one-layer MoS$_2$ bearing 2.9 added Cl atoms per nm², recoil ejection of Cl from the surface, outermost Cl atom with 1 Cl-Mo bond to the surface, recoil along the outward surface normal, 1.40 nm² cell, 0 K; r²SCAN molecular dynamics (remark: not checked against measurements); residual outward E$_k$ of escaped Cl (est., E$_{recoil}$ = 3.439 eV) 0.14 eV; residual outward E$_k$ of escaped Cl (est., E$_{recoil}$ = 4.769 eV) 1.49 eV
GaN(0001) with 0.75 ML Cl (three per four top-layer Ga atoms), recoil ejection of Cl from the surface, momentum imparted along the outward normal to Cl lying 0.24 Å below the uppermost atom and held to the surface by 2 Cl-Ga bonds, 1.05 nm² surface cell at 0 K; r²SCAN molecular dynamics (remark: not checked against measurements; the fragment may still share charge with the slab where its flight was stopped); residual outward E$_k$ of escaped Cl (est., E$_{recoil}$ = 4.682 eV) 0.02 eV